DFT results

crystal & symmetry & method & result \\
\hline
Pd6AuSb & P-6m2 & r2SCAN & interband ε2 (0.5 eV) 141; interband ε2 (0.75 eV) 77; interband ε2 (1 eV) 57; interband ε2 (1.25 eV) 38; interband ε2 (1.5 eV) 25; interband ε2 (2 eV) 19 \\
Pt5AgZn6 & Cmmm & r2SCAN & interband ε2 (0.5 eV) 33; interband ε2 (0.75 eV) 21; interband ε2 (1 eV) 20; interband ε2 (1.25 eV) 17; interband ε2 (1.5 eV) 13; interband ε2 (2 eV) 11 \\
cubic Pd$_{2}$PtSb & F$\bar{4}$3m & r2SCAN & interband ε2 (3 eV) 8.1; interband ε2 (5 eV) 5.8 \\
orthorhombic ZrTi$_{2}$As & Cmcm & r2SCAN & interband ε2 (0.5 eV) 36; interband ε2 (0.75 eV) 39; interband ε2 (1 eV) 35; interband ε2 (1.25 eV) 29; interband ε2 (1.5 eV) 26; interband ε2 (2 eV) 18 \\
NiPd4 & I4/mmm & r2SCAN & interband ε2 (0.5 eV) 117; interband ε2 (0.75 eV) 61; interband ε2 (1 eV) 40; interband ε2 (1.25 eV) 31; interband ε2 (1.5 eV) 26; interband ε2 (2 eV) 17 \\
cubic Tl$_{2}$O$_{3}$ & Ia$\bar{3}$ & r2SCAN & interband ε2 (3 eV) 3.1; interband ε2 (5 eV) 3.6 \\
orthorhombic Mg$_{8}$Ag$_{2}$In & Imm2 & r2SCAN & interband ε2 (0.5 eV) 128; interband ε2 (0.75 eV) 55; interband ε2 (1 eV) 44; interband ε2 (1.25 eV) 55; interband ε2 (1.5 eV) 45; interband ε2 (2 eV) 19 \\
rhombohedral Ba$_{2}$MgAu$_{6}$Si & R$\bar{3}$m & r2SCAN & interband ε2 (3 eV) 7.2; interband ε2 (5 eV) 4.9 \\
orthorhombic Fe$_{2}$Ir & Cmcm & r2SCAN & interband ε2 (0.5 eV) 56; interband ε2 (0.75 eV) 38; interband ε2 (1 eV) 30; interband ε2 (1.25 eV) 25; interband ε2 (1.5 eV) 25; interband ε2 (2 eV) 21 \\
tetragonal Rh$_{5}$SnP & P4/mmm & r2SCAN & interband ε2 (3 eV) 15; interband ε2 (5 eV) 6.8 \\
BaNi2As2 & C2/c & r2SCAN & interband ε2 (3 eV) 6.7; interband ε2 (5 eV) 6.5 \\
tetragonal La$_{2}$TiPd$_{9}$ & P4/mmm & r2SCAN & interband ε2 (3 eV) 22; interband ε2 (5 eV) 11 \\
rhombohedral PdAu$_{2}$Zn$_{2}$ & R$\bar{3}$m & r2SCAN & interband ε2 (0.5 eV) 72; interband ε2 (0.75 eV) 48; interband ε2 (1 eV) 28; interband ε2 (1.25 eV) 21; interband ε2 (1.5 eV) 17; interband ε2 (2 eV) 11 \\
tetragonal In$_{8}$Bi & I4/mmm & r2SCAN & interband ε2 (3 eV) 5.3; interband ε2 (5 eV) 1.4 \\
RuCuGa2 & P4/mmm & r2SCAN & interband ε2 (3 eV) 17; interband ε2 (5 eV) 11 \\
hexagonal YCuAl & P$\bar{6}$2m & r2SCAN & interband ε2 (3 eV) 13; interband ε2 (5 eV) 7.5 \\
orthorhombic BaAg$_{2}$Cl$_{6}$ & Immm & r2SCAN+rVV10 & interband ε2 (0.5 eV) 4.4; interband ε2 (0.75 eV) 3.2; interband ε2 (1 eV) 4.7; interband ε2 (1.25 eV) 2.7; interband ε2 (1.5 eV) 1.9; interband ε2 (2 eV) 1.4 \\
tetragonal Sr$_{2}$PtAu$_{3}$Ge$_{4}$ & P$\bar{4}$m2 & r2SCAN & interband ε2 (3 eV) 7.1; interband ε2 (5 eV) 6.6 \\
orthorhombic Mg$_{2}$Ag$_{3}$Ga$_{2}$ & Immm & r2SCAN & interband ε2 (3 eV) 9.0; interband ε2 (5 eV) 2.8 \\
rhombohedral Sc$_{4}$Ag$_{3}$Al & R$\bar{3}$m & r2SCAN & interband ε2 (3 eV) 7.9; interband ε2 (5 eV) 7.0 \\
orthorhombic Mg$_{8}$Ga$_{3}$Sn$_{2}$ & Cmmm & r2SCAN & interband ε2 (0.5 eV) 38; interband ε2 (0.75 eV) 14; interband ε2 (1 eV) 23; interband ε2 (1.25 eV) 33; interband ε2 (1.5 eV) 35; interband ε2 (2 eV) 32 \\
tetragonal Ta$_{3}$PdAu & I4mm & r2SCAN & interband ε2 (3 eV) 20; interband ε2 (5 eV) 12 \\
Y2Ru2Al & Cmce & r2SCAN & interband ε2 (0.5 eV) 50; interband ε2 (0.75 eV) 49; interband ε2 (1 eV) 39; interband ε2 (1.25 eV) 37; interband ε2 (1.5 eV) 27; interband ε2 (2 eV) 19 \\
tetragonal Ca$_{2}$Ag$_{4}$Zn$_{3}$In & P$\bar{4}$m2 & r2SCAN & interband ε2 (3 eV) 2.9; interband ε2 (5 eV) 4.1 \\